Computed values

the reaction Mo(CH2CHCH2)2* → Mo(CH2CHCH2)(CH2CHCH)* + H* on Mo(110)
functional: harmonic transition-state theory on RPBE//rev-vdW-DF2
log10 of the forward rate constant in s⁻¹ at 200 °C: 7.5
log10 of the forward rate constant in s⁻¹ at 300 °C: 8.6
log10 of the forward rate constant in s⁻¹ at 400 °C: 9.3
log10 of the backward rate constant in site⁻¹ s⁻¹ at 300 °C and unit coverages: 5.4

splitting of surface-bound SiO into adsorbed oxygen and silicon atoms on Ru(10-11)
functional: harmonic transition-state theory on rev-vdW-DF2
remark: this method missed its lab check on barriers
log10 of the forward rate constant in s⁻¹ at 200 °C: 8.7
log10 of the forward rate constant in s⁻¹ at 300 °C: 9.4
log10 of the forward rate constant in s⁻¹ at 400 °C: 10.0
log10 of the backward rate constant in site⁻¹ s⁻¹ at 300 °C and unit coverages: 4.3
log10 of the reactive sticking probability at 300 °C: 0.0

splitting of surface-bound Si$_2$H$_6$ into 2 surface-bound SiH$_3$ fragments on rhodium(111) with a pre-existing silicon coverage of 9.9 atoms per nm², supercell area of 1.01 nm²
functional: harmonic transition-state theory on RPBE//rev-vdW-DF2
remark: the reactant is unbound in this method, so this means little
log10 of the forward rate constant in s⁻¹ at 200 °C: 4.0
log10 of the forward rate constant in s⁻¹ at 300 °C: 5.3
log10 of the forward rate constant in s⁻¹ at 400 °C: 6.2